Calculated properties

initially bare Cu(100), then modified (added Cl: 7.9 per nm²), recoil ejection of CuCl from the surface, kick along the outward normal to the group CuCl as a whole with ligands that it shared with its neighbours, which has 8 Cu-Cu, 1 Cu-Cl and 3 Cl-Cu bonds to the surface and whose Cu lies 1.66 Å below the highest atom, 1.01 nm² cell at 0 K
functional: r2SCAN
mean length of its Cu-Cu bonds to the surface (before the kick): 2.53 Å
length of its Cu-Cl bond to the surface (before the kick): 2.44 Å
mean length of its Cl-Cu bonds to the surface (before the kick): 2.44 Å
Cu-Cl bond length within the group (before the kick): 2.44 Å
total Bader charge of the group (before the kick): -0.28 e
Bader charge of the kicked Cu (before the kick): 0.25 e